DFT results

When B₂Cd₂O₅ (space group P1̄) (wavelength: 248, thickness: 2000, diameter: 80, bias: 5, gap: HSE06, bands: semilocal, electron mobility: 100) is calculated with a device simulation on DFT inputs (remark: with an input set by hand), the μ_e in the photodiode is 100.0 cm²/(V s).
When orthorhombic O₃SnSr (space group Pnma) (wavelength: 248, thickness: 2000, diameter: 50, bias: 3, gap: HSE06, bands: semilocal) is calculated with AMSET (on r²SCAN's bands), the μ_e in the photodiode is 75.7 cm²/(V s) and the mobility μ_p of holes in the photodiode material is 6.4 cm²/(V s).